Mg4Sc5Al (No. 123) by GGA-PBEsol (remark: without LO-TO splitting) -> top optical phonon 273 cm-1
TaSn2S4Se2, Cl(S) defect (next to 3 Sn) in a sheet, sublattice concentration 1/12 by r²SCAN -> work function 5.31 eV
RuFeP4 (No. 10), (110) facet, 7.3 Å thick layer by r²SCAN -> work function 4.97 eV
AuCu2 (I4/mmm), Ag substituting for Au, 6.25% Ag by r²SCAN -> mean distance from the doped site to its 14 nearest neighbours 2.790 Å, change in volume per atom -0.122 %
RbAu2AsS4 (No. 23), (100) facet, 9.3 Å thick layer by r²SCAN -> surface energy 0.30 J/m2
Sr3Mn2FeO9 (P3m1), Na substituting for Sr (site 2 of 3), 1 in 9 by HSE -> density of states within about 0.4 eV of the Fermi level 0.095 states/eV per atom, spin polarisation near the Fermi level 45.01 %, net spin moment of the cell 11 μB, largest spin moment on one atom 3.257 μB
YNi2Ge (No. 194) by r2SCAN+rVV10 -> energy of formation -0.62 eV/atom
LaGa2SiGe (No. 156) by r²SCAN -> computed band gap 0.00 eV
pseudo-hollandite TlCr5S8, neutral V(Cr) defect (site 2 of 3), simulation box of 28 atoms by r2SCAN+rVV10 (remark: not the ground state) -> net spin moment of the cell 24 μB, largest spin moment on one atom 2.863 μB
Ta4Nb5 (No. 164), Pb(Ta) defect (next to 8 Nb), sublattice concentration 1/16 by r²SCAN -> substitution energy 0.42 eV
Co3AgCu2 (No. 156) by PET-OMat-S (machine-learned potential) -> lowest optical phonon at the zone centre (negative if imaginary) 51.66 cm⁻¹
Y4Ga2O (No. 139), neutral V(O) defect, relative to the pure elements, supercell of 35 atoms by HSE (remark: doubtful: it includes the strain energy of another functional's geometry) -> defect formation energy 6.17 eV
MgSc5Ir4 (No. 123), (110) facet, 8.9 Å thick layer by HSE -> work function 3.97 eV
HfPt2S3Se3 (No. 156), Sb(Se) defect (site 2 of 3), sublattice concentration 1/12 by r2SCAN+rVV10 -> computed gap between filled and empty levels 0.000 eV
TaV3Te8 (No. 187), neutral vanadium self-interstitial, relative to the pure elements, supercell of 36 atoms by rVV10 -> defect formation energy 0.64 eV
Ni3InBi (P-6m2) by GGA-PBEsol -> volume 16.0 Å³/atom